First-principles data

1. AlAs (aluminium arsenide): r2SCAN max. principal κL (300 K, BTE, r2SCAN) 102.14 W m-1 K-1
2. ThFe2Si2 (I4/mmm): r²SCAN+rVV10 width of the hyperbolic energy window 0.00 eV, C* 4, CIELAB L* 71, CIELAB red–green component 3, b* color value (+ yellow, − blue) -1, lowest principal plasma energy 1.90 eV
3. cubic Ni6GeO8 (Fm-3m): r²SCAN+U largest local moment 1.67 μ_B, magnetization 0.00 T, E(lowest non-FM order) − E(FM) -99 meV per magnetic atom
4. thortveitite (scandium pyrosilicate): HSE06, of the electrons alone, at long wavelengths birefringence 0.062, index of refraction 1.778 [observed: refractive index = 1.756 (thortveitite, single crystal, at 589 nm, least principal value)]